Computed values

formula  space group  theory  result
InPaPt  F-43m  DFT (r2SCAN)  high-frequency dielectric constant ε∞ 42.29; lowest optical phonon frequency ω_opt(Γ) 117 cm⁻¹; highest phonon frequency 142 cm⁻¹
SiB2O5  R32  DFT (r2SCAN)  high-frequency dielectric constant ε∞ 2.05